{"formula": "α-cristobalite SiO2(101) surface with 4.9 single silanol groups per nm²", "case": "band of the O-H stretch of weakly hydrogen-bonded OH bonded to Si (the 2nd highest in wavenumber of 3 such; one mode per cell) at the reacting site after the step Hf-O-H* + ZrCl4 → Hf-O-ZrCl3* + HCl (earlier: HfCl4 binds at O-H and loses Cl as HCl, then H2O replaces the grafted group's Cl with OH, releasing HCl (three times)), supercell cross-section 1.6 nm²", "xc": "r2SCAN+rVV10", "remark": "such values missed their lab check in r2SCAN+rVV10; the product may have lower forms; rough for a hydrogen-bonded group", "anharmonic wavenumber ν̃_anh (Morse approximation) [cm-1]": 3493}